Simulation summary

crystal & theory & remark & κAF(300 K) [W m-1 K-1] & thermal diffusivity a (T = 300 K) [mm²/s] \\
\hline
a-SiO1.217N0.522 & r²SCAN+rVV10 & a learned potential made the glass; the cells have voids; this method failed its lab check; its conductivities tend to be low & 0.981 & 0.558 \\